DFT results

Within HSE06, HfAgGa$_{2}$ (P4/mmm) (remark: without LO-TO splitting) is found to have a top zone-centre optical mode of 197 cm-1.

ordered LaRuGe$_{0.5}$Si$_{0.5}$ (P4mm) (under an applied pressure of 4 GPa) was studied in PET-OMAD-S (machine-learned potential) (remark: without LO-TO splitting), where its top zone-centre optical mode equals 350 cm-1.

Within AM05, RuPt (P4/mmm) (remark: without LO-TO splitting) is found to have a top zone-centre optical mode of 213 cm-1.

HgCu4 (I4/m) (+2% uniaxial strain along [110]) was studied in PET-OMat-S (machine-learned potential) (remark: without LO-TO splitting), where its top zone-centre optical mode equals 185 cm-1.

Sn7S2Se2Te3 (C2/m) (on the lattice of Pb7S2Se2Te3) was studied in r2SCAN (remark: without LO-TO splitting), where its top zone-centre optical mode equals 170 cm-1.

MgAg$_{2}$GeS$_{4}$ (P-42m) was studied in PBEsol (remark: without LO-TO splitting), where its top zone-centre optical mode equals 353 cm-1.

Within HSE06+D3, GaAlSe2 (P-6m2) (on the lattice of GaAlTe2) (remark: without LO-TO splitting) is found to have a top zone-centre optical mode of 426 cm-1.

Within PET-MAD-S 1.6 (machine-learned potential), ScHfZr2 (Cmmm) (remark: without LO-TO splitting) is found to have a top zone-centre optical mode of 179 cm-1.

Within GAM, Cd3HgS4 (P-43m) (remark: without LO-TO splitting) is found to have a top zone-centre optical mode of 261 cm-1.

Lu$_{2}$PtAg (P4/mmm) was studied in PET-OMat-S (machine-learned potential) (remark: without LO-TO splitting), where its top zone-centre optical mode equals 131 cm-1.

Within PBEsol, NiCo$_{4}$Pd (P2/m) (remark: without LO-TO splitting) is found to have a top zone-centre optical mode of 308 cm-1.

ordered In$_{0.4}$Al$_{0.6}$P$_{0.4}$Sb$_{0.6}$ (R3m) was studied in PET-OMat-S (machine-learned potential) (remark: without LO-TO splitting), where its top zone-centre optical mode equals 417 cm-1.

Within HSE06+D3(BJ), Rb$_{2}$ZrCl$_{6}$ (R-3) (biaxially strained by +3.6% in the (11-20) plane) (remark: without LO-TO splitting) is found to have a top zone-centre optical mode of 333 cm-1.

BaPbI (R-3m) (ε = +3% along [11-20], all other strain components zero) was studied in rVV10 (remark: without LO-TO splitting), where its top zone-centre optical mode equals 109 cm-1.

Mg$_{3}$BeSeTe$_{3}$ (Pmm2) was studied in PET-OMAD-S (machine-learned potential) (remark: without LO-TO splitting), where its top zone-centre optical mode equals 439 cm-1.

KAg$_{2}$SbSe$_{4}$ (I-42m) (biaxially strained by -0.5% in the (100) plane) was studied in MACE-MPA-0 (machine-learned potential) (remark: without LO-TO splitting), where its top zone-centre optical mode equals 214 cm-1.